Computed values

DFT (PBE) run on Ge3Si3N8 [C2], +3.6% uniaxial strain along [100] (remark: doubtful) finished: hole effective mass (harmonic mean over directions) = 1.436 m_e, strain energy = 14.02 meV/atom